First-principles data

Calculations on hexagonal UFe3B2 in P6/mmm, hexagonal with r2SCAN yield a Drude plasma energy ħΩ_p of 4.06 eV, a root-mean-square Fermi velocity of 3.32 ×10⁵ m/s, a figure of merit ρ_0λ of 11.9 ×10⁻¹⁶ Ω m², a lowest plasma frequency ω_p of 3.09 eV, a maximum plasma frequency of 5.51 eV and a resistivity–mean free path product along the best axis of 7.38 ×10⁻¹⁶ Ω m².